First-principles data

formula & case & functional & remark & result \\
\hline
heavily doped InP (F-43m) with 3.12% substitution of In by Cd ([Cd] = 6.1×10²⁰ cm⁻³) & periodic doping, neutral charge state, lattice vectors held at pristine r2SCAN+rVV10 values, SOC off & HSE06 on r2SCAN geometries & not checked against measurements & hole Fermi energy E$_{v}$ − E$_{F}$ of the undoped host at equal hole density in the rigid-band approximation 0.182 eV; DOS at the Fermi level in the rigid-band approximation (undoped host, same hole density) 5.1e+21 per eV per cm³ \\
heavily doped GaAs (F-43m) with 3.12% substitution of As by C ([C] = 6.9×10²⁰ cm⁻³) & periodic neutral impurities, r2SCAN lattice of the undoped host, spin-orbit coupling neglected & TASK on r2SCAN geometries & not checked against measurements & E$_{V}$ − E$_{F}$ (undoped host with the same number of holes in jellium) 0.235 eV \\